Simulation summary

At the HSE06 hybrid DFT level, HfSeTe in C2/m, #12 (remark: doubtful: it includes the strain energy of another functional's geometry) shows a ΔE_f of -1.26 eV atom⁻¹. According to r2SCAN meta-GGA, ZrRuNiAl in F-43m, #216 has an elastic tensor component C44 of 84.80 GPa, a ν (Hill average) of 0.373, a longitudinal sound speed in the polycrystalline material of 5.660 km s⁻¹, a transverse wave speed c_T in a polycrystalline solid of 2.544 km s⁻¹ and a Debye temperature from elastic constants of 347.8 K.